GLLB-SC gives tetragonal Zn4As2IBr (space group I-4) (+1.6% equibiaxial strain in (100)) a calculated band gap Eg of 2.1 eV. optPBE-vdW predicts that NbFeNiSi2 (space group I-4m2) has a calculated band gap Eg of 0.0 eV. HSE06 gives Hf3NbAl2C2 (space group P3m1) a calculated band gap Eg of 0.0 eV. HISS predicts that cubic ZrFe4Au (space group F-43m) (-1% equibiaxial strain in (001)) has a calculated band gap Eg of 0.0 eV. HSE06 gives AlB3As4 (space group R3m) (at 8 GPa) a calculated band gap Eg of 0.3 eV. HSE06 predicts that trigonal In2Ga2PAs3 (space group P3m1) (uniaxially strained by +3.6% along [0001]) has a calculated band gap Eg of 0.3 eV. GW (G₀W₀@r2SCAN) predicts that tetragonal GaAl4N5 (space group I4/m) (uniaxially strained by +0.5% along [001]) has a calculated band gap Eg of 5.2 eV. HISS+SOC gives orthorhombic Sr2CuZn (space group Amm2) a calculated band gap Eg of 0.0 eV. DD-r2SCANH gives tetragonal MgAg2GeS4 (space group P-42m) a calculated band gap Eg of 1.8 eV. r2SCAN+rVV10 gives HfV4Se10 (space group P-3m1) a calculated band gap Eg of 0.0 eV. GW (G₀W₀@r2SCAN) gives monoclinic BaGeAs2O8 (space group C2/m) (-2% equibiaxial strain in (001)) a calculated band gap Eg of 6.2 eV. PBEsol gives NbCo4Al5 (space group P4/mmm) a calculated band gap Eg of 0.0 eV. BLYP predicts that tetragonal PdZr2 (space group I4/mcm) has a calculated band gap Eg of 0.0 eV. PBE0 gives Cs2BiOF5 (space group I4mm) a calculated band gap Eg of 4.7 eV. r2SCAN+D3(BJ) gives tetragonal BCl (space group P42/nmc) (pressure: 1.5 GPa) a calculated band gap Eg of 3.1 eV. HSE06 predicts that monoclinic Cs3RbAg2P2 (space group Pm) has a calculated band gap Eg of 1.6 eV. HSE06 gives MoNi (space group Pmma) (+4.5% shear strain between [001] and [100]) a calculated band gap Eg of 0.0 eV. HSE06 gives tetragonal Ca4SnTe5 (space group I4/mmm) a calculated band gap Eg of 1.0 eV. r²SCAN predicts that rhombohedral Ge4SSeTe2 (space group R3m) has a calculated band gap Eg of 0.4 eV. HSE06 predicts that InGa4AlSb6 (space group P3m1) (-4.5% uniaxial strain along [11-20]) has a calculated band gap Eg of 0.3 eV. LAK gives cubic KAg3ZrSe4 (space group P-43m) (uniaxially strained by +1.6% along [110]) a calculated band gap Eg of 1.6 eV. HSE06 predicts that monoclinic ScGaN2 (space group P2/m) (+1.2% equibiaxial strain in (100)) has a calculated band gap Eg of 2.4 eV. SOGGA predicts that tetragonal MnIr2Al3 (space group P4/mmm) has a calculated band gap Eg of 0.0 eV. HSE06 gives SrAg2S2 (space group I4/mmm) a calculated band gap Eg of 1.6 eV.